Task: estimate the r2SCAN result for Br$_6$InTlZr (space group R3, #146) (remark: doubtful: it includes the strain energy of another functional's geometry).
Answer: excess enthalpy over a mechanical mixture of R-3 Tl$_2$ZrBr$_6$ and R-3 In$_2$ZrBr$_6$ -0.010 meV atom⁻¹